Computed values

gaseous Sc(SMe)3⁺, doublet, rearranged, cation of: tris(methanethiolato)scandium | ωB97X-D3(BJ) | Hirshfeld charge on Sc 0.55 e | integrated spin density on the Sc atom (Hirshfeld partitioning) 0.00